DFT results

Q: What does DFT (r2SCAN) give for PrNiIn [C2/m] (no spin)?
A: The ρ_calc is 7.76 g cm⁻³ and the D(EF) is 0.531 per eV per atom.

Q: What does DFT (r2SCAN) give for Rb2Pt3Tl5 [R-3m]?
A: The magnetic moment is 0.00 Bohr magnetons per atom.

Q: What does our DFT code (PBEsol) give for HfO2: monoclinic HfO2 with 1 Ag, 1 F and 1 H added, in charge state +2, structure a313de?
A: The energy change from the start is 0.24 eV.

Q: What does DFT (PBE) give for CuZn3Te4 [#186]?
A: The magnetic moment is 0.00 Bohr magnetons per atom.

Q: What does r²SCAN+rVV10 give for a neutral Cd-site vacancy in CsLaCdSe3 [#63] (Cd-rich regime)?
A: The E_form is 2.89 eV.

Task: estimate the RPBE result for the Pt overlayer on Ir/Ru(0001) (−1.5% applied strain, 300 °C, 10000 Pa) (remark: counted from water less hydrogen).
Answer: ΔE_O 2.29 eV

Task: estimate the hybrid DFT (HSE06) result for InGeSbO6 [#149].
Answer: calculated Eg^dir 3.66 eV

Task: estimate the VASP (PBEsol with hybrid band edges) result for SnSe (dopant: Ag, doping density: 10^17/cm³, growth: 300 °C at anion share 1).
Answer: log10 hole carrier concentration (cm-3) 18.00, acceptor binding energy 0.00916 eV, log10 of the compensating charge concentration in cm⁻³ 12.72 and μ − μ_sat -0.170 eV

Q: What does VASP (PBEsol with hybrid band edges) give for CuI (dopant: Li, doping density: 10^18/cm³, growth: 225 °C at anion share 0.7)?
A: The log10 hole carrier concentration (cm-3) is 18.65, the acceptor binding energy is 0.150 eV, the log10 of the compensating charge concentration in cm⁻³ is 16.84 and the μ − μ_sat is -0.318 eV.

Task: estimate the r²SCAN+rVV10 result for a (0 0 1)-oriented TiHg surface [#129].
Answer: E_surf 1.06 J/m^2

Task: estimate the VASP (PBE) result for Si-doped Ge(001) with +0.5% applied strain in I ambient (Δμ_I = −0.48 eV).
Answer: surface formation energy 0.769 J/m^2, separation from the nearest phase boundary 0.040 eV and segregation energy ΔE_seg -0.0655 eV

Task: estimate the DFT code (PBEsol) result for Ru: the Ru(0001) surface with 4 Cl added, structure 42539f.
Answer: energy change from the start -3.22 eV

Q: What does DFT (r2SCAN) give for Ni2RhCu3Be4 [P4/mmm]?
A: The E_form is -0.33 eV atom⁻¹.

Q: What does DFT (r2SCAN) give for Cs2ZnO2 [#139]?
A: The E_form is -1.40 eV atom⁻¹.

Task: estimate the DFT (r2SCAN) result for BaPtF6 [#148].
Answer: E_form -2.68 eV atom⁻¹

Q: What does DFT (r2SCAN) give for LaCuBiSb [#129]?
A: The E_form is -0.77 eV atom⁻¹.

Task: estimate the DFT (r2SCAN) result for CsInO2 [P63/mmc].
Answer: calculated bandgap 2.72 eV

Q: What does VASP (PBEsol, Makov-Payne) give for C-doped Al18Ga30N48?
A: The depth of the thermodynamic transition level ε(+/−) is -0.281 eV, the U parameter of the defect centre is 0.641 eV and the E_opt is 0.907 eV.

Task: estimate the r²SCAN+rVV10 result for a (0 0 1)-oriented ordered GaZr0.5Ti0.5Se surface [#99].
Answer: E_surf 0.55 J/m^2

Task: estimate the r²SCAN+U ΔSCF estimate result for ordered Rb0.5K0.5SiH3 [#166].
Answer: estimated energy gap from the Eu²⁺ 5d level to the bottom of the conduction band 1.39 eV

Q: What does r²SCAN+rVV10 give for ScOF [#29]?
A: The stabilisation energy of the self-trapped hole relative to the delocalised hole is 0.76 eV, the ε_STH − ε_VBM is 2.10 eV and the hole polaron hopping barrier is 0.00 eV.

Q: What does DFT (r2SCAN) give for Mg3NiPd2 [#65]?
A: The cell volume per atom is 15.1 A^3/atom.

Q: What does DD-r²SCANH give for AlPO4 [#63]?
A: The lowest direct band-to-band transition energy minus band gap in DD-r2SCANH is 0.10 eV.

Task: estimate the HSE06 defect energies in mass action result for GaSe, doped with 10^18.31 cm⁻³ P, grown at 620 °C with anion share 1.
Answer: log10 hole carrier concentration (cm-3) 15.98, log10 of the compensating charge concentration in cm⁻³ 14.33 and μ − μ_sat 0.582 eV

Q: What does HSE06 defect energies in mass action give for MoSe2 (dopant: Nb, doping density: 10^16.77/cm³, growth: 440 °C at anion share 0) (remark: in holes, at the solubility limit)?
A: The log10 of the doping limit in cm⁻³ is 18.50.

Q: What does hybrid DFT (HSE06) give for NaLiTe [#62]?
A: The calculated bandgap is 3.16 eV.

Q: What does r²SCAN+rVV10 give for CsIr2B2 [I4/mmm]?
A: The magnetic moment is 0.00 Bohr magnetons per atom.

Task: estimate the DFT (r2SCAN) result for NaF [#194].
Answer: calculated bandgap 7.18 eV
In experiments on NaF (Fm-3m), the band gap is 11.5 eV (approximate value).

Task: estimate the DFT (r2SCAN) result for Ba2AuGa [Amm2].
Answer: cell volume per atom 34.4 A^3/atom

Q: What does DFT (r2SCAN) give for Zn4Ga [#164]?
A: The cell volume per atom is 14.9 A^3/atom.

Task: estimate the DFT (r2SCAN) result for ThIrSi [#109].
Answer: calculated bandgap 0.00 eV
When ThIrSi (I41md) is measured, the band gap is 0 eV (tetragonal, a metal, no gap).

Q: What does VASP (PBEsol) give for the B-containing Σ = 5 (310) CSL boundary in Fe?
A: The solute segregation energy ΔE_seg is -2.68 eV per solute, the embrittlement energy is -1.16 eV per solute, the E_seg of the least bound solute is -2.68 eV and the grain boundary excess volume per unit area is 0.377 angstrom.